Calculated properties

SO2 on clean Ge(100)-p(2×2) with buckled dimers, coverage 0.78 × 10¹⁴ cm⁻², molecular state | HSE06-D3//r2SCAN+rVV10 (remark: the same calculation in r2SCAN+rVV10 missed its lab check) | adsorption energy (negative if bound): -1.40 eV
iPrOH adsorbed on bare TiN(100), coverage 0.86 × 10¹⁴ cm⁻², molecular state | rev-vdW-DF2 (remark: the same calculation in r2SCAN+rVV10 missed its lab check) | adsorption energy (negative if bound): -0.82 eV
MeOH adsorbed on bare Si(100), with buckled dimers (p(2×2)), coverage 0.85 × 10¹⁴ cm⁻², molecular state | ωB97M-V//r2SCAN+rVV10 (remark: the same calculation in r2SCAN+rVV10 missed its lab check) | adsorption energy (negative if bound): -1.33 eV
aniline adsorbed on β-Si3N4(0001) with 6.0 F and 6.0 NH per nm², coverage 0.67 × 10¹⁴ cm⁻², molecular state | HSE06-D3//r2SCAN+rVV10 (remark: not checked against measurements) | adsorption energy (negative if bound): -0.70 eV
pyridine adsorbed on hydroxylated β-Ga2O3(010), with 5.8 terminal OH and 5.8 bridging OH per nm², coverage 0.73 per nm², intact | RPBE-D3//r2SCAN+rVV10 (remark: not checked against measurements) | adsorption energy (negative if bound): -1.13 eV
iPrOH adsorbed on fluorinated monoclinic HfO2(-111), with 18.3 F per nm², coverage 0.76 × 10¹⁴ cm⁻², molecular state | RPBE-D3//r2SCAN+rVV10 (remark: not checked against measurements; the surface is metastable, as it has a lower form; a bond of the surface opens) | adsorption energy (negative if bound): -1.05 eV
NH3 adsorbed on Si-terminated C49-TiSi2(021) (axes a < c < b) | rev-vdW-DF2 (remark: this method missed its lab check) | adsorption energy (negative if bound): -0.76 eV
dicobalt hexacarbonyl tert-butylacetylene adsorbed on bare Ir(111), coverage 0.63 per nm², intact | vdW-DF2 (remark: the same calculation in r2SCAN+rVV10 missed its lab check; at best metastable, as a reacted form is lower in r2SCAN+rVV10) | adsorption energy (negative if bound): -0.41 eV
SiF3I* on Si-terminated t-WSi2(112) | optB88-vdW//rev-vdW-DF2 (remark: the same calculation in rev-vdW-DF2 missed its lab check) | adsorption energy (negative if bound): -0.46 eV | formation energy (against HF(g), SiH4(g), HI(g) and H2(g)): -5.06 eV
CH3C(CH2)CH3 adsorbed on the Mo(321) surface | RPBE//rev-vdW-DF2 (remark: the same calculation in rev-vdW-DF2 missed its lab check) | adsorption energy (negative if bound): -0.79 eV | formation energy (against CH4(g) and H2(g)): 2.88 eV
CO adsorbed on Rh(211) precovered with 7.5 O per nm², 1.07 nm² cell | optB88-vdW//rev-vdW-DF2 (remark: the same calculation in rev-vdW-DF2 missed its lab check on clean surfaces) | adsorption energy (negative if bound): -1.60 eV | change in adsorption energy from the clean surface (positive if weaker): 0.51 eV
TiCl4/a-Al2O3 (7.2 F nm⁻²), coverage 0.90 × 10¹⁴ cm⁻², molecular state | ωB97M-V//r2SCAN+rVV10 (remark: not checked against measurements; partly dissociated, with a bond stretched by over 18%; one small patch, and a learned potential made the glass; the surface is metastable, as it has a lower form; a bond of the surface opens) | adsorption energy (negative if bound): -1.68 eV
BuPO3H2 adsorbed on amorphous SiO2 with 4.1 Si-CH3 per nm², coverage 0.69 × 10¹⁴ cm⁻², molecular state | ωB97M-V//r2SCAN+rVV10 (remark: not checked against measurements; one small patch, and a learned potential made the glass) | adsorption energy (negative if bound): -1.00 eV
AlHCl2(ads) on IrAl(110) with Al/Ir termination | optB88-vdW//rev-vdW-DF2 (remark: the same calculation in rev-vdW-DF2 missed its lab check; a bond is so stretched that an adsorbate may be little more than its pieces) | adsorption energy (negative if bound): -2.97 eV | formation energy (against Al(s), HCl(g) and H2(g)): -4.88 eV
WO2F adsorbed on the W(110) surface | RPBE//rev-vdW-DF2 (remark: the same calculation in rev-vdW-DF2 missed its lab check) | adsorption energy (negative if bound): -3.90 eV | formation energy (against W(s), HF(g), H2O(g) and H2(g)): -2.57 eV
Ta(NMe2)5 adsorbed on bare bixbyite In2O3(111), coverage 0.56 × 10¹⁴ cm⁻², molecular state | r2SCAN+rVV10 (remark: not checked against measurements; partly dissociated, with a bond stretched by over 18%) | adsorption energy (negative if bound): -2.18 eV